Calculated properties

Formula & Space group & System & Method & Nearest-neighbour distance d$_{NN}$ of Mg (neighbour: As), charge -1 [angstrom] & Displacement of Mg from the lattice site in charge state -1 [angstrom] \\
\hline
zinc-blende InAs & F-43m & Mg on In's site & HSE06 & 2.58 & 0.05 \\